DFT (PBE) gives the (11-20) surface of Ga3Al2Sb5 (R3m) (6.6 Å film) an average nearest-neighbor distance of 2.689 Å, a film thickness (nucleus to nucleus) of 4.931 Å and a minimum nearest-neighbour distance of 2.675 Å. PBE+D3(BJ) predicts that a two-dimensional structure of monoclinic TiSnS$_{4}$ (Cm) (3 ML) has an average nearest-neighbor distance of 2.465 Å, a thickness excluding van der Waals radii of 14.38 Å and an avg. interlayer spacing of 5.726 Å.